DFT (PBEsol) gives a (10-10)-oriented film of Sc3Ga (thickness ≈ 11 Å, Ti substituted for the outermost Sc) a spin polarisation of the electronic states near the Fermi level of 14.63 % and a maximum site-projected spin moment of 0.806 μB. HSE06 hybrid DFT predicts that the (1 0 0) surface of MnFe7 [No. 65] (thickness t = 6.9 Å) has a density of electronic states g(E) within roughly 0.2 eV on either side of the Fermi level of 0.323 states/eV per atom, a spin polarisation of the electronic states near the Fermi level of -6.74 % and a maximum site-projected spin moment of 4.152 μB. HSE06 hybrid DFT predicts that a neutral missing Rh atom (5-fold site) in MgLa2Rh3Ge4 [No. 115] (30 atoms/cell) has a density of electronic states g(E) within roughly 0.4 eV on either side of the Fermi level of 0.461 states/eV per atom. DFT (PBEsol) gives the (11-20) surface of Hf3Ti2In3 [No. 193] (thickness t = 8.2 Å) an E_surf of 1.9 J/m2. N12 gives Be substituting for N in SiN2 [Pa-3] (1 in 32) a total spin moment m_s of the cell of 0.999 μB and a maximum site-projected spin moment of 0.205 μB. PET-OMat-S (machine-learned potential) gives a neutral missing Nb atom in Ti3Nb3Ir2 [No. 155] (32-atom supercell, referenced to the pure elements) an energy of formation of 2.7 eV. r²SCAN+rVV10 gives ordered WReS0.5Se3.5 [No. 1] an a-axis length of 3.244 Å, a lattice parameter b of 5.721 Å and a c of 13.44 Å. DFT (PBEsol) gives a neutral missing La atom (next to 1 Ir, 2 Pd and 3 Te) in La4IrPdTe2 [No. 10] (32-atom supercell, referenced to the pure elements) an energy of formation of 3.4 eV. r2SCAN meta-GGA predicts that a neutral missing Te atom (site 3 of 3) in ordered Sn0.2Ge0.8S0.4Te0.6 [No. 8] (30-atom supercell, referenced to the pure elements) has an energy of formation of 1.9 eV. HSE06 hybrid DFT predicts that O substituting for N (site 2 of 5) in Hf3Ti4C2N5 [R3m] (6.67% O) has a density of electronic states g(E) within roughly 0.4 eV on either side of the Fermi level of 0.241 states/eV per atom. DFT (PBEsol) gives the (11-20) surface of PdZnF6 [No. 148] (thickness t = 7.5 Å) an E_surf of 0.7 J/m2. rev-vdW-DF2 gives substitutional Se on the P site in ZnGePAs [No. 24] (1 of 8 replaced) a calculated widest DOS gap near the Fermi level E_F of 0.417 eV and a calculated occupied-unoccupied gap of 0.000 eV. HSE06 hybrid DFT predicts that Y2ZnAl [No. 123] has a density of electronic states g(E) within roughly 0.2 eV on either side of the Fermi level of 0.430 states/eV per atom and a mean carrier speed at the Fermi energy of 4.709 10⁵ m/s. vdW-DF3-opt2 predicts that In2Al2P3As [Cmm2] has a calculated widest DOS gap near the Fermi level E_F of 1.150 eV and a calculated occupied-unoccupied gap of 1.150 eV. r²SCAN+rVV10 predicts that a neutral missing Pt atom (site 4 of 4) in HfMn2Pt9 [No. 123] (24 atoms/cell) has a density of electronic states g(E) within roughly 0.4 eV on either side of the Fermi level of 0.631 states/eV per atom, a spin polarisation of the electronic states near the Fermi level of 15.99 %, a total spin moment m_s of the cell of 18.13 μB and a maximum site-projected spin moment of 4.210 μB. r2SCAN meta-GGA predicts that a (010)-oriented film of CaMg5Sn6 (thickness ≈ 14 Å, indexed as {110} in the underlying tetragonal cell, Zn substituted for the outermost Mg) (remark: doubtful) has a density of electronic states g(E) within roughly 0.2 eV on either side of the Fermi level of 0.359 states/eV per atom.